Q: What does ωB97X-D3(BJ) give for gaseous W(CH3CH(CH3)O)Cl4?
A: The μ_tot is 5.23 D.

Q: What does scalar-relativistic r2SCAN give for an isolated pair of neutral C and P atoms (lowest electronic state found, positive if the P end is positive)?
A: The dipole moment with the atoms 0.3 Å apart is -2.39 D, the dipole moment with the atoms 0.35 Å apart is -2.31 D, the dipole moment with the atoms 0.4 Å apart is -2.26 D, the dipole moment with the atoms 0.45 Å apart is -2.17 D, the dipole moment with the atoms 0.5 Å apart is -2.03 D and the dipole moment with the atoms 0.6 Å apart is -1.71 D.

Q: What does ωB97X-D3(BJ) give for gaseous Mo(SiH3)2(CO)5?
A: The μ_tot is 1.60 D.

Task: estimate the scalar-relativistic r2SCAN result for an isolated pair of neutral Sr and Re atoms (lowest electronic state found, positive if the Re end is positive).
Answer: dipole moment with the atoms 0.8 Å apart -0.16 D, dipole moment with the atoms 0.9 Å apart -0.60 D, dipole moment with the atoms 1 Å apart -0.39 D, dipole moment with the atoms 1.1 Å apart -0.15 D, dipole moment with the atoms 1.2 Å apart -0.13 D and dipole moment with the atoms 1.3 Å apart -0.34 D

Q: What does ωB97M-V without VV10//ωB97X-D3(BJ) give for gaseous ZnBrI (name: bromoiodozinc)?
A: The μ_tot is 0.52 D.

Task: estimate the ωB97M-V without VV10//ωB97X-D3(BJ) result for gaseous TaHF3 (name: trifluorohydridotantalum).
Answer: μ_tot 0.74 D

Q: What does PBE0-D3(BJ) give for gaseous [BEtCl2]2?
A: The molecular dipole is 0.01 D, the energy of the highest occupied molecular orbital is -8.83 eV, the calculated H-L gap is 7.47 eV, the zero-point vibrational energy (ZPVE) is 379.4 kJ/mol, the standard entropy S° at 298 K is 513 J/(mol K) and the strongest infrared absorption peak, harmonic wavenumber is 915 cm^-1.

Q: What does scalar-relativistic r2SCAN give for the Fe–Ni pair (neutral atoms, isolated) (lowest electronic state found, positive if the Ni end is positive)?
A: The dipole moment with the atoms 0.6 Å apart is -0.35 D, the dipole moment with the atoms 0.7 Å apart is -1.69 D, the dipole moment with the atoms 0.8 Å apart is -1.86 D, the dipole moment with the atoms 0.9 Å apart is -1.94 D, the dipole moment with the atoms 1 Å apart is -2.07 D and the dipole moment with the atoms 1.1 Å apart is -2.11 D.